## TlHCl₂ (space group P2₁/m), ultrathin sheet, 2 layers
HSE06 results
electron affinity: 3.13 eV

## Sn₃S₄Se₂ (space group C2/m), ultrathin sheet, 1 layer
HSE06@PBE results
electron affinity: 4.95 eV

## ordered Mg₀.₂Cd₀.₈Se (space group Cm), (010) face, 4.3 Å film
r2SCAN results
electron affinity: 3.61 eV

## PbTe (space group P63/mmc), (11-20) surface, 11.2 Å film
HSE06 results
electron affinity: 4.26 eV
expt.: PbTe (cubic, Fm-3m): electron affinity 4.6 eV (298 K)

## SnSTe (space group Imma), (110) face, 5.5 Å film
PBEsol results
electron affinity: 4.54 eV

## Pb₄CdS₃Se₂ (space group R3m), (112̄0) face, 6.2 Å film
HSE06 results
remark: doubtful: the cell's symmetry or starting geometry may have kept it from a lower structure
electron affinity: 3.86 eV

## sigma-dinickel diphosphate (space group P2₁/c), (010) face, 4.9 Å film
HISS results
remark: not the ground state
electron affinity: 3.56 eV

## ordered Ga₀.₂₅Al₀.₇₅As₀.₇₅Sb₀.₂₅ (space group P3m1), (112̄0) face, 8.2 Å film
MS-PBEl results
electron affinity: 3.71 eV

## ordered Rb₂Se₀.₅Te₀.₅ (space group R3̄m), (112̄0) face, 5.8 Å film
N12-SX results
electron affinity: 1.23 eV

## YInSe₃ (space group P2₁/m), (010) face, 4.1 Å film
PBEsol results
electron affinity: 4.09 eV

## Tl₂TeCl₂Br₄ (space group C2/m), (001) face, 12.1 Å film
PBEsol results
electron affinity: 4.29 eV

## Cs2S (space group Pnma), (110) surface, 13.5 Å film
HSE06 results
electron affinity: 0.79 eV

## ordered Mg₀.₅Zn₀.₅Se (space group Pmc2₁), (010) face, 14.2 Å film
MS0 results
electron affinity: 3.42 eV

## ordered Hf₀.₆Zr₀.₄Se₂ (space group C2/m), ultrathin sheet, 1 layer
rev-vdW-DF2 results
electron affinity: 5.27 eV

## CdInAsS (space group R3m), (112̄0) face, 12.7 Å film
r2SCAN results
electron affinity: 4.20 eV

## LiAgSO₄ (space group I4̄), (100) face, 12.7 Å film
r2SCAN results
electron affinity: 3.65 eV